DFT results

We ran DFT-PBE on a freestanding sheet of Ca2FeO3Cl (biaxial in-plane strain ε = +1%) and found that its density of states N(E) averaged over approximately E_F ± 0.2 eV is 0.321 states/eV per atom, its spin polarisation near the Fermi level is -69.22 %, its largest atomic spin magnetic moment is 3.456 μB and its mean normal membrane stress (tension positive) is 2.901 N/m.
We ran DFT-PBE on Li3SI in R3 and found that its crystallographic density D_x is 2.810 g/cc, its ⟨d_NN⟩ is 2.537 Å, its a-axis length is 6.688 Å, its c-axis lattice parameter is 8.228 Å and its average Li-site bond length (2 nearest neighbors) is 2.373 Å.